| crystal | symmetry | system | functional | remark | result |
|---|---|---|---|---|---|
| low quartz (silicon(IV) oxide) | - | arsenic–phosphorus complex (As_Si–P_Si), charge -1, spin 1/2, about C1 symmetry, nucleus: O with 2 Si at 1.61 to 1.64 Å, 3.19 Å from the atom with the most spin | r2SCAN on HSE06 geometries | this charge is never the stable one; in a test radical the isotropic part was over 25% off the all-electron value | ¹⁷O isotropic hyperfine coupling constant -11.3 MHz; ¹⁷O axial hyperfine parameter b with A∥ = a + 2b -3.92 MHz |
| monoclinic hafnium(IV) oxide | P21/c | tungsten interstitial defect (W_i), charge -3, spin 1/2, about C1 symmetry, nucleus: O with 3 Hf at 2.05 to 2.09 Å, 3.0 Å from the atom with the most spin | HSE06 hybrid DFT | this charge is never the stable one | ¹⁷O isotropic hyperfine coupling constant -39.9 MHz; ¹⁷O axial hyperfine parameter b with A∥ = a + 2b -8.10 MHz; ¹⁷O nuclear quadrupole coupling e²Qq/h 0.97 MHz; asymmetry parameter of the electric-field-gradient (EFG) tensor 0.81; atomic spin population (Voronoi partitioning) 0.089 electrons; site-projected net spin of s character (PAW sphere) 0.005 electrons |